Compound  Case  Theory  Remark  Initial-state N 1s CLS (ref. N bound to 2 C and Hf in TEMAH gas) [eV]
amorphous SiO2 with 4.1 OH per nm²  N atom (in C12H33HfN4; bonded to 2 C and Hf; one of 3 alike) of reacted Hf(NEtMe)4 (turned into C12H33HfN4 (with H from the slab, on O)), coverage 0.69 per nm²  r²SCAN ΔSCF on r²SCAN+rVV10 geometries  not checked against measurements; one small patch, and a learned potential made the glass; the surface is metastable, as it has a lower form; other products may be lower  -0.08